Calculated properties

Compound & Space group & System & Method & Third-order force as a percentage of the second-order force for classical thermal displacements & Γ_4ph as a percentage of Γ_total for heat-carrying phonons & Percentage contribution of tunneling to thermal conductivity \\
\hline
L12 FePt3 & Pm-3m & at 300 K & r2SCAN & 16 & 6 & 3 \\
HfNiCl₆ & P-31c & at 600 K & r2SCAN+U+rVV10 & 27 & 17 & 15 \\
Sr₃AsP & P2₁/c & at 600 K & r2SCAN+rVV10 & 25 & 13 & 31 \\
Ce3CuGeS7 & P63 & at 600 K & r2SCAN & 26 & 8 & 17 \\